Simulation summary

PBEsol+SOC predicts that tetragonal Co5 Cu2 O2 Pd1 (I4/mmm) (remark: doubtful: the cell and its end members may not have kept one structure) has an excess enthalpy over a mechanical mixture of Pm3̄m Pd₃CuO and Pm3̄m Co₃CuO of 0.334 meV atom⁻¹.
r2SCAN-L predicts that tetragonal Co2 Cu1 O1 Pd1 (P4/mmm) (remark: doubtful: it includes the strain energy of another functional's geometry) has an excess enthalpy over a mechanical mixture of Pm3̄m Pd₃CuO and Pm3̄m Co₃CuO of 17.80 meV atom⁻¹.